{"compound": "MgZn2Se3", "space_group": "P3m1, trigonal", "system": "in the MgZn2S3 lattice", "method": "PBE", "calculated bandgap energy [eV]": 2.2}